the [Sc(C2H5O7P2)(OH)(H2O)3]⁻ anion in water (distorted octahedral, singlet, ligand bound by 2 phosphoryl O, protonated at alcohol O and phosphoryl O; ligand, in any protonation state: 1-hydroxyethane-1,1-diphosphonate) was studied in ωB97M-V/SMD//B3LYP-D4 with no outer waters, where its lowest Wiberg bond order from Sc to the ligand's phosphoryl O equals 0.51, its highest Wiberg bond order from Sc to the ligand's phosphoryl O equals 0.56, its bond order between scandium and coordinated OH⁻ from Wiberg analysis equals 0.81, its lowest Wiberg index between scandium and an aqua ligand equals 0.27 and its maximum Sc–OH₂ Wiberg bond index equals 0.31.